Simulation summary

CuHgBeGaTe4 (I-4) | r2SCAN+rVV10 | net magnetic moment μ 0.00 μ_B/atom
Ba4SrNiBi2 (Pbam) | r2SCAN+rVV10 | shear modulus 15 GPa | Young's modulus E 39 GPa
Ti21N23 (P4/mmm) | PBEsol, for its lowest face | surface energy 0.46 J/m² | electron work function 3.93 eV
Hg5Cd12SnSe6S12 (Cm) | r2SCAN+rVV10 | shear modulus 13 GPa | Young's modulus E 35 GPa